DFT results

We ran DD-PBE0 on HSE06 geometries on the Zn-F pair (Zn<sub>Ga</sub>–F<sub>O</sub>) in β-gallium sesquioxide (charge +1, spin 1/2, on the Ga site with 4 O at a mean 1.84 Å and the O site with 3 Ga at a mean 1.91 Å, about C1 symmetry, nucleus: O with 2 Ga at 1.90 to 2.03 Å and 1 Zn at 1.96 Å, with the most spin) and found that its Fermi contact hyperfine coupling a<sub>iso</sub> of ¹⁷O is -71.9 MHz, its ¹⁷O anisotropic HFCC A<sub>aniso</sub> (A∥ = A<sub>iso</sub> + 2A_aniso) is -109 MHz, its ¹⁷O C<sub>Q</sub> is -9.20 MHz and its net spin within the atom's Voronoi cell is 0.692 electrons.